Calculated properties

DFT (r2SCAN) run on Ni5Ir (C2/m, No. 12) finished: states at the Fermi level per eV per atom of its element (Ni 3d) = 1.08, states at the Fermi level per eV per atom of its element (Ir 5d) = 0.79